{"compound": "amorphous In-Zn mixed oxide with a molar In-to-Zn ratio of 1:3", "system": "Zn atom (bonded to 5 O; to 4 O without the defect; 3.61 Å from the defect) at an O vacancy (charge +2; the missing O was bonded to 1 In and 3 Zn; nearest metals Zn at 2.0 Å, Zn at 2.3 Å, In at 2.6 Å, Zn at 2.7 Å and Zn at 3.3 Å)", "method": "DFT-r2SCAN", "remark": "not checked against measurements; a learned potential made the glass; without the cell's charged background, about 0.2 eV higher per unit of positive charge; with the core hole its sign may differ", "initial-state Zn 1s binding-energy shift (relative to its element's mean in the defect-free film) [eV]": -0.21, "initial-state Zn 1s binding-energy shift (relative to the same atom without the defect) [eV]": -0.07}